Computed values

At the GGA-PBEsol level, cubic SnP shows a cell volume per atom of 20.9 Å³/atom. According to HSE, tetragonal double perovskite Sr2GaSbO6 has a cell volume per atom of 12.2 Å³/atom. At the r²SCAN level, Mn3Fe2As2S in I4/mmm shows a cell volume per atom of 15.5 Å³/atom. According to HSE, SrMgPF in P4/nmm, tetragonal has a cell volume per atom of 19.9 Å³/atom. According to r2SCAN+rVV10, InSbSeS2 in R3m, rhombohedral has a cell volume per atom of 24.4 Å³/atom. At the r2SCAN+D4 level, Hg3O(NO3)N in P3m1, trigonal shows a cell volume per atom of 15.2 Å³/atom. At the r2SCAN+rVV10 level, (NO)(BF4) in Pnma, orthorhombic shows a cell volume per atom of 11.6 Å³/atom. According to r²SCAN, Be4Ti2O7 in Cmc21 has a cell volume per atom of 8.7 Å³/atom. At the r²SCAN level, the zinc beryllium sulfide Zn3BeS4 in P-4m2, tetragonal shows a cell volume per atom of 18.2 Å³/atom. According to r²SCAN, TiVFe4Si2 in R-3m has a cell volume per atom of 11.2 Å³/atom. At the r²SCAN level, the bismuth magnesium oxide BiMg2O4 in Fd-3m, cubic shows a cell volume per atom of 12.3 Å³/atom. According to r²SCAN, ScPd2Ge in Fm-3m has a cell volume per atom of 16.0 Å³/atom.